Computed values

- O vacancy with 2 neighboring O replaced by 2 N, near the a-SiO2/a-InGaZnO4 interface, a-SiO2 side of interface 1, d = 1.6 Å: DFT (r2SCAN) (remark: one site in one model; one charge is only metastable; includes a wider rearrangement of the stack; an unsure charge correction; the same calculation in HSE06 missed its lab check) Fermi level above the amorphous InGaZnO4 VBM at which charge states +6 and +5 have equal formation energy -0.48 eV, Fermi level above the amorphous InGaZnO4 VBM at which charge states +6 and +4 have equal formation energy -0.47 eV, Fermi level above the amorphous InGaZnO4 VBM at which charge states +5 and +4 have equal formation energy -0.46 eV